Simulation summary

crystal & space group & functional & shear modulus [GPa] & Young modulus [GPa] \\
\hline
Al2GeS & I-42d & DFT-r2SCAN & 38 & 97 \\